gaseous CoMe(CO)3 (name: tricarbonyl(methyl)cobalt) was studied in ωB97X-D3(BJ) (remark: a ground state's spin is unsure), where its length of the shortest bond between central Co and ligand C equals 1.779 Å, its longest center-to-ligand Co–C distance equals 1.993 Å, its smallest angle subtended at cobalt by two bonded carbon atoms equals 84 ° and its largest C–Co–C bond angle equals 175 °.
gaseous Co(C2Me2)(CO)(NO)⁻ (doublet, anion of: (2-butyne)(carbonyl)(nitrosyl)cobalt) was studied in ωB97X-D3(BJ), where its length of the shortest bond between central Co and ligand C equals 1.765 Å, its longest center-to-ligand Co–C distance equals 1.886 Å, its Co–N distance equals 1.820 Å, its C-Co-C2Me2 angle equals 125 degrees, its C–Co–N angle equals 109 ° and its C2Me2-Co-N angle equals 126 degrees.
gaseous Co(EtCp)H⁺ (triplet, rearranged, cation of: (ethylcyclopentadienyl)hydridocobalt) was studied in ωB97X-D3(BJ), where its minimum interatomic separation between Co and C equals 2.162 Å and its minimum interatomic separation between Co and H equals 2.321 Å.
Within ωB97X-D3(BJ), gaseous CoMe(CO) (name: carbonyl(methyl)cobalt) is found to have a length of the shortest bond between central Co and ligand C of 1.833 Å, a longest center-to-ligand Co–C distance of 1.983 Å and a C–Co–C valence angle of 179 °.